Simulation summary

formula	case	method	net spin on the atom (in its Voronoi cell) [electrons]
silicon-I	Mn interstitial (Mnᵢ), charge +1, spin 2, about C3v symmetry, nucleus: Si with 4 Si at 2.35 to 2.43 Å and 1 Mn at 2.78 Å, 2.78 Å from the atom with the most spin, mean of 3 alike	r2SCAN on HSE06 geometries	-0.007